DFT results

HSE06 gives the Mg_Al-Hf_Al complex in corundum (Al2O3) (charge +1, spin 1/2, about C1 symmetry, nucleus: Al with 6 O at 1.85 to 1.96 Å, 1.94 Å from the atom with the most spin) a ²⁷Al quadrupolar coupling constant of 4.08 MHz, a η_EFG of 0.77, a spin density integrated over the atom's Voronoi cell of -0.004 electrons, a spin-up minus spin-down s occupation in the atom's PAW sphere of -0.002 electrons, a p-projected spin magnetization within the atom's PAW sphere of -0.003 electrons and a Nd↑ − Nd↓ in the atom's PAW sphere of -0.001 electrons.
r2SCAN predicts that hexagonal Ti2AlN [P6_3/mmc, No. 194] (MAX-phase structure, in tension along [2-1-10], other stresses relaxed) has a [0001] lateral strain at a longitudinal tensile strain of 15% of -3.6 % and a [0001] lateral strain at a longitudinal tensile strain of 17.5% of -4.1 %.
r2SCAN ΔSCF gives the V_O-Na_Sn complex in alpha-SnO [P4/nmm, No. 129] (charge +1, atom: O with 3 Sn at 2.13 to 2.18 Å and 1 Na at 2.27 Å, 2.3 Å from the defect) (remark: such values missed their lab check) an EB(O 1s) − EB(O 1s, perfect crystal) of -0.05 eV, an initial-state O 1s binding-energy shift with respect to the pristine crystal of -0.23 eV and a core-hole screening component of the oxygen 1s XPS chemical shift vs. the defect-free crystal of 0.18 eV.
HSE06 predicts that a Si atom (bonded to 4 O at 1.59 to 1.83 Å; 2.3 Å from the defect's centre; 2.2 Å into the amorphous SiO2 from the interface) at an O vacancy (charge +2; 3.1 Å into the amorphous SiO2 from the interface) in a stack of amorphous Al2O3/amorphous SiO2 heterostructure (remark: one small model of the interface; atoms move off their sites) has a Si IAO charge (ground state) of 1.82 e.
DD-PBE0 on HSE06 geometries gives the Ge_Zr-F_O complex in baddeleyite (ZrO2) (charge 0, spin 1/2, on the O site with 3 Zr at a mean 2.09 Å, about C1 symmetry, nucleus: O with 1 Ge at 1.83 Å and 2 Zr at 2.07 to 2.17 Å, 1.83 Å from the atom with the most spin) (remark: this charge is never the stable one) a Fermi contact hyperfine coupling a_iso of ¹⁷O of -43.6 MHz, an anisotropic part b of the ¹⁷O hyperfine interaction (A∥ = a_iso + 2b) of -11.8 MHz, a quadrupolar coupling constant χ of oxygen-17 of -3.97 MHz and a spin density integrated over the atom's Voronoi cell of 0.069 electrons.
rev-vdW-DF2 predicts that the reaction Ir(acac)(CO)2* → Ir(acac)(CO)* + CO* on Ir(100) (acac: acetylacetonate) (remark: this method missed its lab check; the barrier may be too low, as DFT didn't follow the whole path; it probably has a faster way to split) has an activation barrier relative to the adsorbed reactant of 0.07 eV and an apparent activation barrier, referenced to the gas-phase reactant of -3.40 eV.
PBEsol ΔSCF on r2SCAN+rVV10 geometries predicts that a surface O atom (bonded to Si, and to Si of the adsorbate; level with the adsorbate-free surface's top heavy atom) beside the adsorbed product of the step O-H* + SiH3(NiPr2) → O-SiH3* + HNiPr2 on (100) surface of Si0.5Ge0.5 with each dimer capped by OH at silicon and H at germanium, the groups alternating sides along the row (coverage 0.82 per nm²) (remark: its lab check passed, but had no case like this; one random arrangement of the alloy; the product may have lower forms) has an EB(O 1s) (adsorbate-free surface E_vac = 0, calibrated to one experimental line) of 536.11 eV.
PBEsol on HSE06 geometries gives C on As's site next to Ga on As's site in zinc-blende GaAs [F-43m] (charge 0, spin 1/2, about Cs symmetry, nucleus: As with 4 Ga at 2.46 to 2.48 Å, 3.79 Å from the atom with the most spin, mean of 2 alike) (remark: probably depends on the cell's size; the isotropic part lacks core polarization; in a test radical the isotropic part was over 25% off the all-electron value) an isotropic part of the ⁷⁵As hyperfine interaction of 18.7 MHz and an axial hyperfine interaction parameter b for ⁷⁵As (where A∥ = a + 2b) of 9.60 MHz.
RPBE predicts that an isolated Mo atom adsorbed on Cu(111) covered by two pseudomorphic Rh overlayers (remark: not checked against measurements; the adatom is metastable, as it's lower once it enters or rearranges the surface; it may sink or react before it hops; the adatom is partly embedded, or the surface buckles under it; probably depends on the cell's size; the added element's arrangement is assumed) has an adatom migration barrier for hopping in the most favorable direction of 0.129 eV and an adatom migration barrier for hopping in the second most favourable direction of 0.129 eV.
r2SCAN with semicore states gives the 84 O atoms in amorphous GaZnO_x (Ga/Zn = 1/2) (defect-free, quenched sample 3) (remark: such values missed their lab check; a learned potential made the glass) an average magnitude of the ¹⁷O quadrupole coupling constant C_Q over all O atoms of 3.68 MHz, an average absolute nuclear quadrupole coupling constant (C_Q) of ¹⁷O for the 37 sites with 3-fold metal coordination of 4.87 MHz and an average absolute nuclear quadrupole coupling constant (C_Q) of ¹⁷O for the 47 sites with 4-fold metal coordination of 2.74 MHz.
PBEsol ΔSCF on HSE06 geometries predicts that a Si atom (bonded to 1 O at 1.76 Å and 3 C at 1.81 Å; 0.0 Å from the defect's centre; 0.6 Å into the 4H-SiC from the interface) at a Si dangling bond (backed by three C) (charge +1; 0.6 Å into the 4H-SiC from the interface) in a stack of SiO2 on (1-100) 4H-SiC (remark: atoms' shifts narrowly missed their lab check; one small model of the interface; the frozen core made Si's shifts 12% too large in test molecules) has a Si 2p binding energy shift with respect to the same atom without the defect of 1.81 eV, a Si 2p ΔBE, initial-state part (with defect minus without, same atom) of 1.90 eV and a final-state (screening) contribution to the Si 2p binding energy shift relative to the same atom in the defect-free structure of -0.09 eV.
RPBE on rescaled r2SCAN geometries predicts that a free-standing (010) nanofilm (thickness 1.24 nm) of orthorhombic TiSi2 [Fddd, No. 70] (with a the shortest axis and c the longest, 18 atomic layers, both faces Si-terminated and cut 0.72 Å above the next Ti layer, with 4.9 O atoms/nm² adsorbed in an ordered layer on the top face) (remark: this method missed its lab check on elements' work functions) has an electron work function W, mean of the top and bottom sides of 4.81 eV.
r2SCAN predicts that a Ga atom (bonded to 5 O; 3.47 Å from the defect) at interstitial H (charge +1; as a hydroxyl; nearest metals Ga at 2.6 Å, Ga at 2.6 Å, In at 2.7 Å, Zn at 2.8 Å and Ga at 2.8 Å) in amorphous 2:3:1 indium-gallium-zinc oxide (remark: such values missed their lab check; a learned potential made the glass; includes a lasting rearrangement of the glass) has a nuclear quadrupole coupling constant C_Q of ⁷¹Ga of -14.8 MHz and a quadrupolar asymmetry of 0.79.
r2SCAN ΔSCF on r2SCAN+rVV10 geometries gives an F atom (bonded to C; one of 6 alike) of intact adsorbed hexafluoroacetylacetone (enol) on hydroxylated wurtzite ZnO(0001), with 5.6 bridging OH per nm² (coverage 0.92 per nm²) (remark: not checked against measurements; the slab has an unscreened polarization field; a bond of the surface opens) a ΔEB(F 1s) vs. F bonded to C in gas-phase Hhfac, mean of 6 alike atoms of -3.30 eV, an initial-state part of the F 1s shift (relative to F bonded to C in gaseous Hhfac, a mean over 6 such atoms) of -2.17 eV and a final-state (screening) part of the F 1s shift (relative to F bonded to C in gaseous Hhfac, a mean over 6 such atoms) of -1.13 eV.
r2SCAN gives S_i in trigonal Ni2Al3 [P-3m1, No. 164] (most stable site, S takes a site of Ni and pushes that atom out, S next to 7 Al, host Ni displaced off the lattice sites) a closest S-Al contact of 2.18 Å and a d(S–V_Ni) with the vacancy at the nearest ideal Ni site of 0.56 Å.
TASK on r2SCAN geometries gives Zn-doped 4H-SiC (P6₃mc, 3.0×10²¹ cm⁻³, 6.25% of Si sites substituted) (periodic array of neutral dopants, site beside 4 C (hexagonal), at the undoped r2SCAN lattice, site symmetry 3m, no spin-orbit coupling) (remark: not checked against measurements; another form is close in energy, and other methods may prefer it; its carriers are neither clearly free nor bound; the valence band edge is ill-defined) a doping-induced energy shift of the lowest VBM sublevel, majority spin of -0.262 eV, a majority-spin spectral weight of the lowest VBM sublevel of 54 %, a majority-spin VB edge shift (doped − undoped), second-lowest split level of 0.628 eV and a majority-spin spectral weight of the second-lowest level of the split valence band edge of 38 %.
transition-state theory on ωB97M-V//r2SCAN+rVV10 predicts that the reaction O-H* + O-Ti(OtBu)3* → (O)2Ti(OtBu)2* + tBuOH (later ligand exchange; following O-H* + Ti(OtBu)4 → O-Ti(OtBu)3* + tBuOH; the grafted Ti is bonded to one O and one OH of the surface) on hydroxylated TiO2 (anatase) (001), 4.7 terminal OH/nm^2 (1.28 nm² cell) (remark: r2SCAN+rVV10 missed its lab check on barriers; the products lie above the transition state) has a log k (base 10, s⁻¹), 100 °C of 11.1, a log k (base 10, s⁻¹), 200 °C of 11.5, a log k (base 10, s⁻¹), 300 °C of 11.7 and a log k (base 10, s⁻¹), 400 °C of 11.9.
LDA gives polar orthorhombic (Pca21) Hf0.5Zr0.5O2 with Si on 3.12% of the cation sites and uncompensated vacancies on 3.12% of the O sites (stress-free, one quasi-random Zr16Hf15SiO62 cell, uniform polarization reversal through the tetragonal structure) (remark: not checked against measurements) a polarization switching barrier of 39.8 meV per formula unit, an energy of the switched state referenced to the as-built state, dopants staying on the same sites of 18.7 meV per formula unit and a Ps along c (ΔP/2) of 55.1 μC/cm2.
PBE0-D3(BJ)//ωB97X-D3(BJ) predicts that the gas-phase proton-transfer reaction HfCl2F2 + HF → HfClF3 + HCl (remark: the same calculation in ωB97M-V missed its lab check on transition metals' reaction enthalpies) has an enthalpy of reaction at 298 K of -18.5 kJ/mol.
PBEsol on HSE06 geometries predicts that the Te_Si-Au_Si complex in diamond cubic Si (charge +1, spin 1, about C3v symmetry, nucleus: Si with 4 Si at 2.35 to 2.36 Å, 5.92 Å from the atom with the most spin, mean of 6 alike) (remark: the ground state is unsure; the isotropic part lacks core polarization) has a ²⁹Si isotropic hf coupling (Axx + Ayy + Azz)/3 of -9.95 MHz and a silicon-29 dipolar hyperfine coupling constant (A∥ − A_iso)/2 of -2.16 MHz.
r2SCAN on r2SCAN+rVV10 geometries gives the reaction Ca-O + NH3 → Ca-NH2 + H-O of one molecule with one Ca-O bond in CaMgSi2O6 (amorphous) (at one 2.41 Å bond picked as typical, with the attacked Ca bonded to 7 O, and the leaving O to 1 Si and 3 Ca at angles of 98°, 101° and 161° to the bond) (remark: barely checked against measurements; a learned potential made the glass; other bonds change too; probably about 0.2 eV too low, to judge by coupled cluster on molecules; the search is unsure in glasses with a metal; the attacked bond doesn't fully break) a transition-state energy above the molecule's lowest state beside the bond of 1.42 eV.
r2SCAN gives Ir_Ba in tetragonal BaTiO3 [P4mm, No. 99] (remark: the perfect host is probably unstable at 0 K; the spin is unsure) an unpaired electron count at charge +5 of 0.0, an unpaired electron count at charge +4 of 1, an unpaired electron count at charge +3 of 0.0, an unpaired electron count at charge +2 of 1, an unpaired electron count at charge +1 of 0.0 and an unpaired electron count at charge 0 of 1.
r2SCAN on HSE06 geometries gives the Cu_i-Mg_Hf complex in m-HfO2 (charge 0, spin 1/2, about C1 symmetry, nucleus: Hf with 7 O at 2.00 to 2.28 Å, 3.77 Å from the atom with the most spin) a spin density integrated over the atom's Voronoi cell of 0.003 electrons.
PW6B95-D3(BJ)//ωB97X-D3(BJ) gives the bimolecular gas-phase exchange Mo(C2H5)Cl3 + Zn(C2H5)2 → Mo(C2H5)2Cl2 + Zn(C2H5)Cl (remark: not checked against measurements) an enthalpy of reaction at 298 K of -45.4 kJ/mol.